First-principles data

We ran rev-vdW-DF2 on an ordered monolayer of the sulfonic acid C10H5F17O3S (R-SO3H → RSO3* + ½ H2, R = 1H,1H,2H,2H-perfluorodecyl) on pristine RuAl(110) (2.28 molecules/nm², 2 per cell) (remark: r2SCAN+rVV10's magnetism here may be an artefact) and found that its number of gauche defects in the chains is 0 per cell, its average number of bonds formed with the substrate is 3 per molecule, its average length of the bonds between the molecule's oxygen and surface aluminum is 2.00 Å and its average length of the bonds between the molecule's oxygen and surface ruthenium is 2.30 Å. We ran rev-vdW-DF2 on an ordered monolayer of the thiol C18H38S (R-SH → RS* + ½ H2, R = octadecyl) on bare ZrN(100) (4.77 molecules per nm², 1 per cell) and found that its number of gauche defects in the chains is 0 per cell, its average number of bonds formed with the substrate is 2 per molecule and its average length of the bonds between the molecule's sulfur and surface zirconium is 2.74 Å. When an ordered monolayer of the carboxylic acid C13H26O2 (R-COOH → RCOO* + H*, R = dodecyl, H* on a surface anion) on bare tetragonal SrTiO3(001), SrO-ended (3.3 molecules/nm², 1 per cell) is calculated with rev-vdW-DF2, the number of gauche defects in the chains is 0 per cell, the average number of bonds formed with the substrate is 4 per molecule and the average length of the bonds between the molecule's oxygen and surface strontium is 2.68 Å. When an ordered monolayer of the carboxylic acid C12H22O2 (R-COOH → RCOO* + ½ H2, R = undec-10-enyl) on bare Co(0001) surface (3.81 molecules/nm², 1 per cell) is calculated with rev-vdW-DF2, the number of gauche defects in the chains is 0 per cell, the average number of bonds formed with the substrate is 2 per molecule and the average length of the bonds between the molecule's oxygen and surface cobalt is 1.98 Å.